crystal, space group, method, result
(H3O)Br·H2O, P2_1/c, HSE06, calculated smallest direct gap 5.72 eV; calculated band gap including spin-orbit coupling 5.65 eV
Mn3Nb6O11 (manganese niobium oxide), P-3m1, HSE06, calculated smallest direct gap 1.68 eV
C3H9ClN2O2, P2_1, r2SCAN+rVV10, calculated smallest direct gap 5.51 eV
Cs1 O8 P2 Re1, P-3, HSE06, calculated smallest direct gap 1.73 eV
TlHgRuCl6 (thallium mercury ruthenium chloride), C2, HSE06, calculated smallest direct gap 1.64 eV
Lu3PO3, C2/m, HSE06, calculated smallest direct gap 2.31 eV; calculated band gap including spin-orbit coupling 1.93 eV
Li2Y2US6, C2/m, HSE06, calculated smallest direct gap 2.75 eV
Ba2CaZn3F12 (barium calcium zinc fluoride), R-3m, HSE06, calculated smallest direct gap 6.80 eV; calculated band gap including spin-orbit coupling 6.80 eV